KNiFeF6 (P312) | r2SCAN+U | density-of-states mass of conduction electrons: 21 m0 | effective density of states at the conduction band edge at 300 K: 2.4e+21 cm^-3 | splitting between the lowest CB and the next like-spin CB: 0.01 eV | opposite-spin CB edge relative to the overall CB minimum: 2.02 eV | valence-band hole effective mass: 45 m0 | m_dh*: 29 m0
NaCo(SO4)F·2H2O (P21/m) | r2SCAN+U | density-of-states mass of conduction electrons: 42 m0 | effective density of states at the conduction band edge at 300 K: 6.7e+21 cm^-3 | splitting between the lowest CB and the next like-spin CB: 0.00 eV | valence-band hole effective mass: 29 m0 | m_dh*: 19 m0 | valence band effective density of states N_v at 300 K: 2e+21 cm^-3